First-principles data

Q: What does PBE give for Mg₄PbSiO₈ (F4̄3m, cubic) (+2% biaxial strain parallel to (111)) (remark: doubtful)?
A: The hole effective mass (harmonic mean over directions) is 3.128 m0.

Q: What does PBEsol give for Pb₅Se₄Te (C2/m, monoclinic) (pressurized to 0.5 GPa) (remark: doubtful: the gap is so narrow that the bands may be inverted)?
A: The hole effective mass (harmonic mean over directions) is 0.094 m0.

Q: What does LDA give for GaAl₅As₆ (Pmm2, orthorhombic) (+1% [010] uniaxial strain)?
A: The hole effective mass (harmonic mean over directions) is 0.196 m0.

Task: estimate the LAK result for K₄Cl₃Br (Pmmm, orthorhombic) (+2.4% biaxial strain parallel to (010)).
Answer: hole effective mass (harmonic mean over directions) 1.066 m0

Task: estimate the LDA result for SnGe₂N₄ (Imma, orthorhombic) (+1.5% (001) biaxial strain, out-of-plane dimension fixed) (remark: doubtful: the gap is so narrow that the bands may be inverted).
Answer: hole effective mass (harmonic mean over directions) 0.745 m0

Q: What does PBE give for Mg₂SnGeO₆ (R3, rhombohedral) (+1% (0001) biaxial strain, out-of-plane dimension fixed)?
A: The hole effective mass (harmonic mean over directions) is 2.048 m0, the strain energy is 2.477 meV per atom and the half-trace of the in-plane stress tensor (compression negative) is 4.013 GPa.

Task: estimate the PBE result for Hf3SiO8 (C2/m) (+2% biaxial strain in the (010) plane).
Answer: hole effective mass (harmonic mean over directions) 2.621 m0 and half-trace of the in-plane stress tensor (compression negative) 6.756 GPa

Task: estimate the PBEsol result for a two-dimensional crystal of In₂GaAlSe₆ (ε_biax = +3% in plane).
Answer: hole effective mass (harmonic mean over directions) 0.522 m0, strain energy 7.811 meV per atom and mean normal membrane stress (tension positive) 0.972 N/m